Computed values

compound  space group  system  theory  remark  result
tungsten semicarbide  P-31m  Rh at the W position (RhW)  optB86b-vdW on r²SCAN geometries  not checked against measurements  solution energy (against bulk Rh and bulk W) 0.68 eV
zinc-blende ZnS(110) slab bearing two intact H2S, one SH and one H for every three surface Zn atoms  -  band of the symmetric Hf-Cl stretch of Cl bonded to Hf (mixed with the Zn-S stretch of SH bonded to Hf and Zn; one mode per cell) at the reacting site after the step S-H* + HfCl4 → S-HfCl3* + HCl, simulation cell of 1.2 nm²  rev-vdW-DF2  the product may have lower forms  harmonic wavenumber 357 cm-1
bare Ge(100), with buckled dimers (p(2×2))  -  C atom (bonded to 2 C and O) of intact adsorbed hexafluoroacetylacetone (enol), coverage 0.78 per nm²  r²SCAN on r²SCAN+rVV10 geometries  -  Bader charge of C (ground state) 0.62 e
diniobium nitride  P-31m  F in an interstitial position (F_i), p(F2) = 1 bar, compound formation neglected  r2SCAN  not checked against measurements; beyond the dilute limit, so only a formal value  log10 of the solubility in F atoms per host atom (100 °C) 6.4; log10 of the solubility in F atoms per host atom (400 °C) 1.4; log10 of the solubility in F atoms per host atom (800 °C) -0.8
amorphous Ga-Zn-O with Ga:Zn = 5:1  -  Ga atom (bonded to 4 O; 2.25 Å from the defect) at an O vacancy (charge +2; the missing O was bonded to 3 Ga; nearest metals Ga at 2.3 Å, Ga at 2.3 Å, Ga at 2.9 Å, Ga at 3.0 Å and Zn at 3.3 Å)  r2SCAN  such values missed their lab check; a learned potential made the glass; includes a lasting rearrangement of the glass  quadrupole coupling C_Q of ⁷¹Ga 35.3 MHz; field-gradient asymmetry η 0.23
fully NH-covered TiN(111), with NH on the N sites that continue the bulk lattice  -  Ti atom (in C7H13N2Ti; bonded to 2 N and 5 C, and to N of the surface) of the adsorbed product of the step N-Ti(C5H5)(NMe2)2* + NH3 → N-Ti(C5H5)(NH2)(NMe2)* + HNMe2 (earlier: TiCp(NMe2)3 binds at N-H and loses NMe2 as HNMe2), surface coverage 1.08 nm⁻²  RPBE ΔSCF on r²SCAN+rVV10 geometries  not checked against measurements; an idealized termination; the product may have lower forms; less sure for a transition metal in a compound  core-level Ti 2p3/2 binding-energy shift (relative to Ti bonded to 3 N and 5 C in gaseous TiCp(NMe2)3, after adding the adsorbate-free surface's work function) -2.49 eV
AlN(10-10) surface with one OH on every surface Al atom and one H on every surface N atom  -  etch step *Al + *NH + HCl(g) + H2O(g) → *Al-Cl + *NH-H + H2O(g) (HCl splitting its H-Cl bond over Al and NH, with H2O as the proton's relay), in-plane cell area of 0.93 nm²  HSE06-D3(BJ)//r²SCAN+rVV10  not checked against measurements; a better way to the gas may need less; the surface is metastable, as it has a lower form  desorption energy of the gaseous product 0.46 eV
gaseous SiF3(Me-amd)  -  name: (N,N'-dimethylacetamidinato)trifluorosilane  binary-encounter-Bethe (BEB) theory on G0W0 levels//ωB97X-D3(BJ)  not checked against measurements  electron energy at the peak of the ionization cross section 89 eV
NiCl2(10-14) with one added NiCl2 unit  -  reaction Ni(THF)* + 2 Cl* → NiCl2(THF)(g) at the added Ni atom (originally bonded to 4 Cl), 1.44 nm² cell  rev-vdW-DF2//r²SCAN+rVV10  not checked against measurements  desorption energy of the etch product 1.50 eV
Al(CH3)2Cl* dissociation into Al(CH3)2* and Cl* on Al-terminated Al3Ta(110) with 15.1 preadsorbed F atoms per nm²  -  A = 1.4 nm²  RPBE//rev-vdW-DF2  the layer has a lower arrangement that the search missed; the surface itself rearranges; counts from the reactant's rearranged layer; the search may have missed a lower arrangement of the layer; may include a further rebuilding of the surface; any barrier to entering the layer is left out  energy of the transition state relative to the gas-phase reactant -0.87 eV
CoSi  P213  N migration by the interstitial mechanism, under 1 bar each of NH3 and H2, as if the solution stayed dilute and no compound formed  r²SCAN + harmonic transition-state theory  not checked against measurements  log10 of the permeability in atoms/(m s) (100 °C) -39.4; log10 of the permeability in atoms/(m s) (400 °C) -11.4; log10 of the permeability in atoms/(m s) (800 °C) 1.8
substitutional Nb on an Hf site near the amorphous HfO2/amorphous SiO2 interface  -  0.2 Å into the amorphous HfO2 from interface 2, at a site bonded to 7 O, Fermi level at the VBM of amorphous HfO2, against bcc Nb and hcp Hf  HISS  one site in one model; includes a wider rearrangement of the stack; not converged with the cell's size; a hybrid's energy for a metal is a doubtful reference; not checked against measurements  formation energy (charge -3) 17.79 eV; formation energy (charge -4) 24.07 eV
surface-fluorinated bixbyite In2O3(111) (F coverage: 3.4 atoms/nm²)  -  ligand transfer F* + HI → I* + HF, which hands I to a top In atom (originally bonded to 3 O and 3 F), cell area 1.78 nm²  RPBE//r²SCAN+rVV10  not checked against measurements; the reagent may bind far more strongly at the surface's O  adsorption energy before reaction (negative if bound) 0.15 eV
amorphous indium gallium zinc oxide with an atomic ratio of In:Ga:Zn = 2:1:2  -  O atom (neighbours Ga at 2.04 Å (which has 5 O), In at 2.21 Å (6 O), In at 2.27 Å (6 O), In at 2.29 Å (6 O)), defect-free quenched configuration #7, spectral broadening 1 eV, measured ZnO peak used as the energy calibration standard  r²SCAN with a full core hole  not checked against measurements; a learned potential made the glass  peak cross-section of the O K-edge absorption (1st of 2 peaks) 0.99 Mb; peak cross-section of the O K-edge absorption (2nd of 2 peaks) 0.78 Mb
monoclinic hafnia  P2_1/c  Ti-O pair (Ti_Hf–O_i), charge +1, spin 1/2, about C1 symmetry, nucleus: Hf with 8 O at 2.08 to 2.35 Å, 2.17 Å from the atom with the most spin  DD-PBE0 on HSE06 geometries  the isotropic part lacks core polarization  isotropic ¹⁷⁷Hf hyperfine coupling a -15.7 MHz; axial ¹⁷⁷Hf hyperfine coupling b (A∥ = a + 2b) -0.40 MHz
zinc-blende GaAs  F-43m  Pt on Ga's site, charge 0, spin 3/2, about Td symmetry, nucleus: Ga with 4 As at 2.45 to 2.46 Å, 3.99 Å from the atom with the most spin, mean of 12 alike  HSE06  the ground state is unsure; the isotropic part lacks core polarization  principal ⁶⁹Ga hyperfine value (smallest in size) 14.3 MHz; principal ⁶⁹Ga hyperfine value (middle in size) 14.9 MHz; principal ⁶⁹Ga hyperfine value (largest in size) 21.3 MHz
MgO  Fm-3m  Li on Mg's site next to Li on Mg's site, charge 0, spin 1, about D2h symmetry, nucleus: O with 6 Mg at 2.10 to 2.17 Å, 2.77 Å from the atom with the most spin, mean of 2 alike  HSE06  HSE06, which gave the structure, may spread the hole too far  net p spin on the atom (in its PAW sphere) 0.102 electrons
amorphous In-Zn oxide (In:Zn = 1:1)  -  O atom (bonded to 3 In and 1 Zn; 3.87 Å from the defect) at an O vacancy (charge 0; the missing O was bonded to 1 In and 3 Zn; nearest metals In at 1.9 Å, Zn at 2.0 Å, Zn at 2.3 Å, Zn at 2.4 Å and In at 2.9 Å)  r2SCAN  not checked against measurements; a learned potential made the glass; it may ionize in a larger cell; with the core hole its sign may differ  initial-state O 1s binding-energy shift (relative to its element's mean in the defect-free film) -0.01 eV; initial-state O 1s binding-energy shift (relative to the same atom without the defect) -0.05 eV
α-Al2O3  R-3c  Os on Al's site, in its lowest form at each charge  DD-r²SCAN  not checked against measurements  relaxation volume (charge +1, Fermi level at the valence band top) 7.2 Å³; relaxation volume (charge +1, Fermi level at the conduction band bottom) 15.3 Å³
ditantalum silicide  I4/mcm  N-vacancy pair (N_i–v_Ta)  LAK + defect scattering theory  not checked against measurements; spin-orbit coupling would change it  residual resistivity in the dilute limit (averaged over directions) 66.4 μΩ cm per at.%
reaction AlI* + H* → Al* + HI* on Al/Cu-terminated θ-CuAl2(101)  -  -  RPBE//rev-vdW-DF2  this method puts whole depositions too far uphill  reaction energy (each species adsorbed separately) 1.62 eV
β-ZrF4(100) decorated with a single ZrF4 unit  -  ligand transfer F* + B(CH3)3 → CH3* + BF(CH3)2, which hands CH3 to the added Zr atom (originally bonded to 6 F), cell area 1.54 nm²  r²SCAN+rVV10  -  C-Zr distance at the transition state (a bond that the reaction forms) 2.28 Å; B-F distance at the transition state (a bond that the reaction forms) 1.43 Å; B-C distance at the transition state (a bond that the reaction breaks) 2.39 Å; F-Zr distance at the transition state (a bond that the reaction breaks) 2.18 Å; lower bound on the transition state's imaginary frequency 153 cm-1
TiN(001)–amorphous HfO2–TiN(001) junction  -  O atom (bonded to 2 Hf at 1.90 to 1.97 Å with an angle of 132°; 2.3 Å from the defect's centre; 2.3 Å into the amorphous HfO2 from the electrode's outer plane) at a Ti vacancy (in the electrode's outer plane) in a stack  r²SCAN ΔSCF  atoms' shifts narrowly missed their lab check; one small model of the interface; the stack has a lower, rebuilt form; the oxide's binding energies are probably too high  core-level O 1s binding energy (from the Fermi level, calibrated to one measured line) 530.06 eV
interfacial diffusion of Sn at the Cu(111)/β-Si3N4(0001) coincidence interface  -  coincidence-site match of 9:1 surface cells, θ = 0°, Si3N4 strain -0.3%, -0.3%  RPBE  the same calculation in r2SCAN missed its lab check; an idealized interface; may depend on the cell's width  activation energy in the easiest direction minus the bulk's 0.04 eV; activation energy in the easiest direction minus the bulk's, plus the segregation energy -0.38 eV